Computed values

Q: What does r2SCAN give for PtLa₂O₅ (#14)?
A: The magnetization M is 0.0 μB per atom.

Q: What does r2SCAN give for CrTi2V2S6 (R-3)?
A: The magnetization M is 0.5 μB per atom.

Task: estimate the r2SCAN+rVV10 result for Cr₃ScAs₃ (#12).
Answer: magnetization M 0.0 μB per atom

Task: estimate the r2SCAN+rVV10 result for Ni₂·H₂O (#28) (remark: the magnetic order is undecided).
Answer: magnetization M 0.3 μB per atom

Q: What does r2SCAN give for GaIr₅Sc₂B₂ (#127)?
A: The magnetization M is 0.0 μB per atom.

Q: What does r2SCAN give for PbPd₂Nd₂ (#127) (remark: 4f moments left out)?
A: The magnetization M is 0.0 μB per atom.

Q: What does r2SCAN+rVV10 give for FeGeTe₃ (#29)?
A: The magnetization M is 0.0 μB per atom.

Q: What does r2SCAN give for Sn₂CoMnY₂ (#11)?
A: The magnetization M is 0.0 μB per atom.

Task: estimate the r2SCAN+rVV10 result for MoWO₅ (#7) (remark: the magnetic order is undecided).
Answer: magnetization M 0.0 μB per atom

Q: What does r2SCAN+rVV10 give for B₅AsN₄ (#1)?
A: The magnetization M is 0.0 μB per atom.

Task: estimate the r2SCAN+U result for copper(II) orthovanadate (Cu₃V₂O₈) (#14).
Answer: magnetization M 0.0 μB per atom

Task: estimate the r2SCAN+rVV10 result for Ge₅Te₃ (#160).
Answer: magnetization M 0.0 μB per atom

Q: What does r2SCAN+rVV10 give for MgGeO₄H₂ (#4)?
A: The magnetization M is 0.0 μB per atom.

Task: estimate the r2SCAN result for MgSi₂CN₂ (#9).
Answer: magnetization M 0.0 μB per atom

Task: estimate the r2SCAN result for Cr2GaGe (P21).
Answer: magnetization M 0.0 μB per atom

Q: What does r2SCAN give for CuNb₅B₃ (#2)?
A: The magnetization M is 0.0 μB per atom.

Task: estimate the r2SCAN+rVV10 result for AlNiBa₂N₃ (#29).
Answer: magnetization M 0.0 μB per atom

Task: estimate the r2SCAN result for AuMg₂F₆ (#136).
Answer: magnetization M 0.0 μB per atom

Task: estimate the r2SCAN result for Sn₂RhRu₃Fe₂ (#115).
Answer: magnetization M 1.1 μB per atom

Q: What does r2SCAN give for Ni₂HfN (#13) (remark: the magnetic order is undecided)?
A: The magnetization M is 0.3 μB per atom.

Q: What does r2SCAN give for Be₄SiN₄ (#215)?
A: The magnetization M is 0.0 μB per atom.

Q: What does r2SCAN give for Au₂SrBaAs₂ (#58)?
A: The magnetization M is 0.0 μB per atom.

Q: What does r2SCAN give for Nb₇Ge₃ (#11)?
A: The magnetization M is 0.0 μB per atom.

Task: estimate the r2SCAN0 result for cesium metaphosphate (CsPO₃) (#14).
Answer: magnetization M 0.0 μB per atom